DFT results

When BaBi2Ga2O7 (C2) is calculated with r2SCAN meta-GGA (remark: signs depend on the cell's orientation), the piezoelectric tensor component e34 is 0.16 C m⁻² and the piezoelectric tensor component e36 is 0.09 C m⁻².
When cubic Ga₄SbAs₃ (P4̄3m, #215) is calculated with r²SCAN+rVV10 and r²SCAN (remark: signs depend on the cell's orientation), the piezoelectric tensor component e14 is 0.24 C m⁻².